sodium bismuth sulfide (R3m) by TM => ΔEf -0.82 eV per atom
Na2InAlSe4 (I-4) by r2SCAN meta-GGA => ΔEf -1.12 eV per atom
Ta5WCo4 (P4/mmm) by r2SCAN+rVV10 => ΔEf 0.02 eV per atom
NiPt2AgAl4 (Pmmm) by MACE-MPA-0 (machine-learned potential) (remark: doubtful: it relaxed to a cell whose proportions differ from the given one's by over 8%) => ΔEf -0.62 eV per atom
SiZr2N (Immm) by rMS-RPBEl (remark: doubtful: it includes the strain energy of another functional's geometry) => ΔEf -0.50 eV per atom
NbAuAl (P63/mmc) by RPA@r2SCAN => ΔEf -0.31 eV per atom
BaAu2Bi4 (Cmmm) by rev-vdW-DF2 => ΔEf -0.33 eV per atom
NiPdSn2 (P21/m) by r2SCAN meta-GGA => ΔEf -0.23 eV per atom